According to LDA, TaIrSi [F-43m] has a heat of formation of -0.73 eV/atom.